Computed values

With PBEsol, we obtain for TaNiB (Cmcm) (r2SCAN cell and atomic positions, with b > a > c) an average carrier speed at the Fermi level of 4.22 ×10⁵ m/s.
With LDA + Landauer transport, we obtain for the Σ3 (552)‖(112)[1-10] asymmetric tilt grain boundary in CsCl-type RuAl (remark: the same calculation in r2SCAN missed its lab check on pure metals' clean boundaries; its magnetic state is unsure) an ASR (area-specific resistance) of 1.51 fΩ m², a 1 − T̄ for electrons incident from the (552) grain (T̄ = mean transmission probability) of 67.5 %, a 1 − T̄ for electrons incident from the (112) grain (T̄ = mean transmission probability) of 67.3 % and a G/A (Landauer) of 0.4472 ×10¹⁵ S/m².
Calculations on CaZrO3 with the perovskite structure ((001)-oriented film under -2% biaxial strain, space group P21/m, pseudocubic setting with a ≤ b) with PBEsol (remark: not checked against measurements) yield a unit-cell dimension a of 3.911 Å, a b of 3.911 Å, a c-axis length of 4.051 Å, a volume per formula unit of 61.93 Å³, an average inter-octahedral bond angle at the shared anions of 143.9 ° and a maximum deviation of the cell angles from 90° of 2.0 °.
Calculations on an O atom (bonded to 2 Ga and 1 Zn at 1.82 to 1.94 Å) in amorphous InGaZnO4 with a low mass density of 5.24 g cm⁻³ (undefected host, quenched structure no. 8) with LAK on r2SCAN geometries (remark: such values missed their lab check; a learned potential made the glass) yield a NQCC C_Q for ¹⁷O of 5.64 MHz.
With PBEsol, we obtain for perovskite CaHfO3 ((110) film at 0% biaxial strain, space group P-1, pseudocubic axes a ≤ b) (remark: not checked against measurements) a unit-cell dimension a of 3.969 Å, a b of 3.979 Å, a c-axis length of 3.974 Å, a volume per formula unit of 62.76 Å³, an average inter-octahedral bond angle at the shared anions of 145.9 ° and a maximum deviation of the cell angles from 90° of 0.9 °.
Calculations on the elementary step SiCl4* → SiCl3* + Cl* on the Si-terminated (011) surface of MnP-type RhSi (axes b < a < c) with r2SCAN+rVV10//rev-vdW-DF2 (remark: the same calculation in rev-vdW-DF2 missed its lab check) yield an activation energy from the adsorbed reactant of 1.02 eV and an ETS relative to the gas-phase reactant of 0.51 eV.
Calculations on the gas-phase dissociative electron attachment e⁻ + InMe2(SH) → InMe(SH) + CH3⁻ with B2GP-PLYP-D3(BJ)//ωB97X-D3(BJ) (remark: not checked against measurements) yield a thermochemical threshold at 0 K of 2.65 eV.
Calculations on O at 3.5 atoms per nm² sandwiched between hcp Ru(0001) leads (written bottom/top, parallel close-packed rows) with PBEsol + Landauer transport (remark: the same calculation in r2SCAN missed its lab check on sharp joins of pure metals; an idealized interface) yield an ASR (area-specific resistance) of 0.198 fΩ m², a mean electron reflection probability of 25.1 % and a G/A (Landauer) of 1.266 ×10¹⁵ S/m².
Calculations on the reaction O-AlMe2* + N2O → O-AlMe(OMe)* + N2 (oxidant's insertion; following O-H* + AlMe3 → O-AlMe2* + CH4; the grafted Al is bonded to one O and one OH of the surface) on SiO2(101) surface (α-cristobalite) bearing 4.9 OH/nm² as single silanols (1.63 nm² supercell) with transition-state theory on r2SCAN+rVV10 (remark: not checked against measurements) yield a log10 of the rate constant in s⁻¹ from the adsorbed state at 300 °C of -1.4 and a log10 of the rate constant in s⁻¹ from the adsorbed state at 400 °C of 0.8.
Calculations on the reaction Zn* + 2 HCl(g) + THF(g) → Zn vacancy holding 2 H + ZnCl2(THF)(g) at a top Zn atom (originally bonded to 3 O) on bare wurtzite ZnO(10-10) (1.34 nm² cell) with r2SCAN+rVV10 (remark: not checked against measurements) yield an overall reaction energy per atom removed of -1.97 eV.
With vdW-DF2, we obtain for pyrrole adsorbed on bare Mo(110) (not dissociated, surface concentration 0.89E14 cm-2) a shortest C_ads–Mo_surf bond distance of 2.27 Å.
With HSE06 ΔSCF on r2SCAN geometries, we obtain for the Al self-interstitial (Al_i) in wurtzite aluminum nitride (charge +3, atom: Al with 5 N at 1.82 to 2.15 Å and 5 Al at 2.39 to 2.50 Å, part of the defect) (remark: such values missed their lab check, which had only other elements) an Al 2p core-electron binding energy shift (ΔCEBE) relative to the pristine lattice of 2.96 eV.
Calculations on gaseous TaCl(OH)4 with PBE0-D3(BJ) yield a distance from the central Ta to the ligand Cl atom of 2.396 Å, a shortest center-to-ligand Ta-O distance of 1.887 Å, a longest Ta–O distance from central atom to ligand of 1.898 Å, a q(Ta) of the central atom, IAO of 1.83 e and an atoms-in-molecules (AIM) charge of the central Ta atom of 2.98 e.
Calculations on trimethoxy(propyl)silane adsorbed on clean Pt(111) (surface cell area 1.07 nm²) with rev-vdW-DF2//r2SCAN+rVV10 (remark: this method missed its lab check on desorption; its electronic state is in doubt) yield an adsorption energy of the intact molecule, negative when bound of -1.08 eV.
Calculations on Ge on Si's site next to a vacancy of N in beta-Si3N4 (P63/m) (charge -2, spin 1/2, on the N site with 3 Si at a mean 1.74 Å, about Cs symmetry, nucleus: Si with 4 N at 1.72 to 1.75 Å, 5.16 Å from the atom with the most spin, mean of 2 alike) with HSE06 (remark: the isotropic part lacks core polarization) yield a Si-29 contact hyperfine constant of -4.95 MHz and a ²⁹Si dipolar hyperfine coupling T (A∥ = a_iso + 2T) of -0.88 MHz.
Calculations on the fifth transition state in the aqueous cleavage of the Si-N bond of Si(CH3)(NH2)2-NHSiH3 (a cluster model of SiCN) by HF (3 further explicit waters, etchant at 1 mol/L, associative path; at this point: H transfer) with B3LYP-D4/C-PCM yield a silicon–nitrogen separation along the bond to the leaving group of 1.943 Å and an imag. freq. (abs. value) of 992 cm-1.